First-principles data

bare amorphous HfO2, reaction Hf(NMe2)4 → Hf(NMe2)3* + NMe2* (Hf(NMe2)4 = tetrakis(dimethylamido)hafnium) at a full inhibitor layer of butanethiol (bound by BuSH → C4H9S* + H*; 0.8 per nm²), 1.19 nm² cell, gas at 10 Pa
functional: transition-state theory on ωB97M-V//r²SCAN+rVV10
remark: not checked against measurements; an unconfirmed saddle; one patch of a glass that a learned potential made; with estimated vibrations
Arrhenius activation energy referenced to the adsorbed state at 250 °C: 1.52 eV
log10 of the first-order rate constant for reaction of the adsorbed species, in s⁻¹, at 250 °C: -1.5
log10(k_rev/s⁻¹) at 250 °C: 8.0
log10 of the forward turnover frequency in s⁻¹ at 250 °C, neglecting the reverse reaction: -1.5